Computed values

(2×2)-O_hcp/Ru(0001) at θ_O = 0.25, surface Ru atom (bonded to 9 Ru, and to Mo of the adsorbate; 1.2 Å below the adsorbate-free surface's top heavy atom) beside reacted Mo(C6H6)2 (split into C6H6Mo (on O and Ru) and C6H6 (with no bond to the surface)), adsorption density 0.99 nm⁻² by RPBE ΔSCF on r2SCAN+rVV10 geometries (remark: its lab check passed, but had no case like this; other products may be lower) → binding energy of the Ru 3d5/2 photoemission line (zero at the Fermi level, calibrated using one measured line) 279.67 eV, Ru 3d5/2 relative binding energy (substrate line set to zero) -0.33 eV